DFT results

When tetrakis(dimethylamido)hafnium adsorbed on a full inhibitor layer of 1,2,4-triazole (bound by triazole + OH* → C2H2N3* + H2O; 3.4 per nm²) on amorphous SiO$_{2}$ surface with an OH density of 4.1 nm⁻² (1.45 nm² periodic slab model) is calculated with ωB97M-V//r²SCAN+rVV10 (remark: not checked against measurements; one patch of a glass that a learned potential made; the slab has a lower form), the adsorption energy of the intact molecule, negative when bound is -1.19 eV.